- Ge5Si9 in #5: PBE electron effective mass 0.28 m_e